Computed values

When a Si dangling bond (backed by two Si and one Ge, a centre of the Pb family) near the interface of SiO2 on Si0.75Ge0.25(001) pseudomorphic to Si (depth in Si0.75Ge0.25 = 0.9 Å, relative to interface 1) is calculated with HISS (remark: one site in one model; one charge is only metastable; the same calculation in HSE06 failed its lab check on Si and SiC), the transition level above valence band of Si0.75Ge0.25 (+1/0) is -0.15 eV. When a Si vacancy with added 2 H near the interface of HfO2/SiO2 on Si0.75Ge0.25(001) strained to Si (3.1 Å below interface 1 on the Si0.75Ge0.25 side, top SiO2/Si0.75Ge0.25(001) interface) is calculated with DFT (r2SCAN) (remark: one site in one model; the same calculation in HSE06 missed its lab check), the transition level above valence band of Si0.75Ge0.25 (0/-1) is 0.54 eV.